Calculated properties

A Si atom (bonded to H and 3 Cl, and to O of the surface) of intact adsorbed SiHCl3 on bare (100) face of MgO (surface coverage 0.71 nm⁻²) was studied in r²SCAN ΔSCF on r²SCAN+rVV10 geometries (remark: its lab check passed, but had no case like this; a bond of the surface opens), where its core-level Si 2p3/2 binding energy (from the vacuum level of the adsorbate-free surface, calibrated to one measured line) equals 107.13 eV. Within r²SCAN ΔSCF on r²SCAN+rVV10 geometries, a surface Si atom (bonded to 3 N, and to Cl of the adsorbate; 0.5 Å above the adsorbate-free surface's top heavy atom; one of 2 alike) beside reacted AlCl3 (split into AlCl (on N) and 2 × Cl (on Si)) on pristine (101̄0) facet of β-phase Si₃N₄ (surface coverage 0.76 nm⁻²) (remark: its lab check passed, but had no case like this; other products may be lower) is found to have a core-level Si 2p3/2 binding energy (from the vacuum level of the adsorbate-free surface, calibrated to one measured line) of 108.21 eV, a core-level Si 2p3/2 binding-energy shift (relative to the substrate's own line) of 0.82 eV, an initial-state part of the Si 2p3/2 shift (relative to the substrate's own line) of 0.71 eV and a final-state (screening) part of the Si 2p3/2 shift (relative to the substrate's own line) of 0.11 eV. Within HSE06 ΔSCF on r²SCAN+rVV10 geometries, a Si atom (in SiH3; bonded to 3 H, and to O and 2 Cu of the surface) of reacted Si2H6 (split into SiH3 (on Cu and O) and SiH3 (on Cu)) on bare (111) face of Cu₂O (surface coverage 0.81 nm⁻²) (remark: its lab check passed, but had no case like this; another termination may be more stable; the surface is metastable, as it has a lower form; includes a rearrangement of the slab; other products may be lower) is found to have a core-level Si 2p3/2 binding energy (from the vacuum level of the adsorbate-free surface, calibrated to one measured line) of 106.90 eV. Within r²SCAN ΔSCF on r²SCAN+rVV10 geometries, a Si atom (in C4H13N2Si; bonded to H and 2 N, and to Ti of the surface) of the adsorbed product of the step SiH(NMe2)3 → SiH(NMe2)2* + NMe2* on bare (100) face of TiN (surface coverage 0.86 nm⁻²) (remark: its lab check passed, but had no case like this; the program warned about the relaxation's electronic state; the product may have lower forms; the hole is probably overscreened in this small cell) is found to have a core-level Si 2p3/2 binding energy (from the Fermi level, calibrated to one measured line) of 100.27 eV. A surface Si atom (bonded to F and 3 O, and to N of the adsorbate; 1.3 Å below the adsorbate-free surface's top heavy atom) beside intact adsorbed N2H4 on F-covered α-cristobalite SiO₂(101) (F coverage = 4.9 nm⁻²) (surface coverage 0.61 nm⁻²) was studied in HSE06 ΔSCF on r²SCAN+rVV10 geometries (remark: its lab check passed, but had no case like this), where its core-level Si 2p3/2 binding energy (from the vacuum level of the adsorbate-free surface, calibrated to one measured line) equals 109.98 eV and its core-level Si 2p3/2 binding-energy shift (relative to the substrate's own line) equals 0.13 eV. A Si atom (bonded to H and 3 N) of intact adsorbed SiH(NMe2)3 on pristine W(110) (surface coverage 0.88 nm⁻²) was studied in RPBE ΔSCF on r²SCAN+rVV10 geometries (remark: its lab check passed, but had no case like this; at best metastable, as a reacted form is lower), where its core-level Si 2p3/2 binding energy (from the Fermi level, calibrated to one measured line) equals 101.52 eV. Within r²SCAN ΔSCF on r²SCAN+rVV10 geometries, a surface Si atom (bonded to 4 Ni and Si, and to C of the adsorbate; 0.1 Å above the adsorbate-free surface's top heavy atom) beside intact adsorbed Cr(CO)6 on clean NiSi(010) (Pnma setting, b the shortest axis) (surface coverage 0.89 nm⁻²) (remark: its lab check passed, but had no case like this; the thin slab distorts; the surface is metastable, as it has a lower form; at best metastable, as a reacted form is lower) is found to have a core-level Si 2p3/2 binding energy (from the Fermi level, calibrated to one measured line) of 99.06 eV, a core-level Si 2p3/2 binding-energy shift (relative to the substrate's own line) of -0.50 eV, an initial-state part of the Si 2p3/2 shift (relative to the substrate's own line) of -0.48 eV and a final-state (screening) part of the Si 2p3/2 shift (relative to the substrate's own line) of -0.02 eV. Within r²SCAN ΔSCF on r²SCAN+rVV10 geometries, a surface Si atom (bonded to H and 3 Si, and to B of the adsorbate; level with the adsorbate-free surface's top heavy atom) beside intact adsorbed BH3 on H–Si(111) (one Si–H bond per top-layer atom) (surface coverage 0.87 nm⁻²) (remark: its lab check passed, but had no case like this) is found to have a core-level Si 2p3/2 binding energy (from the vacuum level of the adsorbate-free surface, calibrated to one measured line) of 104.91 eV, a core-level Si 2p3/2 binding-energy shift (relative to the substrate's own line) of 0.91 eV, an initial-state part of the Si 2p3/2 shift (relative to the substrate's own line) of 0.72 eV and a final-state (screening) part of the Si 2p3/2 shift (relative to the substrate's own line) of 0.19 eV. A surface Si atom (bonded to 3 C, and to S of the adsorbate; 0.1 Å above the adsorbate-free surface's top heavy atom) beside reacted H2S (split into SH (on Si) and H (on C)) on clean 4H-SiC(112̄0) surface (surface coverage 0.93 nm⁻²) was studied in HSE06 ΔSCF on r²SCAN+rVV10 geometries (remark: its lab check passed, but had no case like this; other products may be lower), where its core-level Si 2p3/2 binding energy (from the vacuum level of the adsorbate-free surface, calibrated to one measured line) equals 105.53 eV and its core-level Si 2p3/2 binding-energy shift (relative to the substrate's own line) equals -0.03 eV. A Si atom (bonded to O and 3 C) of intact adsorbed SiMe3(OMe) on bare monoclinic ZrO2(-111) (coverage 0.75 per nm²) was studied in r²SCAN ΔSCF on r²SCAN+rVV10 geometries (remark: its lab check passed, but had no case like this; at best metastable, as a reacted form is lower), where its core-level Si 2p3/2 binding energy (from the vacuum level of the adsorbate-free surface, calibrated to one measured line) equals 106.67 eV. Within r²SCAN ΔSCF on r²SCAN+rVV10 geometries, a surface Si atom (bonded to 3 Ge, and to F of the adsorbate; 3.3 Å below the adsorbate-free surface's top heavy atom) beside reacted ClF3 (split into Cl (on Si) and 3 × F (on Si)) on dimerized (100) surface of Si₀.₅Ge₀.₅ with (2×1) periodicity and one chlorine atom adsorbed on each dimer atom (surface coverage 0.82 nm⁻²) (remark: one random arrangement of the alloy; other products may be lower) is found to have a core-level Si 2p3/2 binding energy (from the vacuum level of the adsorbate-free surface, calibrated to one measured line) of 106.31 eV, a core-level Si 2p3/2 binding-energy shift (relative to the substrate's own line) of 1.00 eV, an initial-state part of the Si 2p3/2 shift (relative to the substrate's own line) of 0.68 eV and a final-state (screening) part of the Si 2p3/2 shift (relative to the substrate's own line) of 0.32 eV. Within PBEsol ΔSCF on r²SCAN+rVV10 geometries, a Si atom (bonded to H, and to O and 2 Ru of the surface) of intact adsorbed SiH2 on (2×2)-O/Ru(0001) (0.25 ML, hcp hollow) (surface coverage 0.99 nm⁻²) (remark: its lab check passed, but had no case like this; a bond of the surface opens) is found to have a core-level Si 2p3/2 binding energy (from the Fermi level, calibrated to one measured line) of 99.73 eV.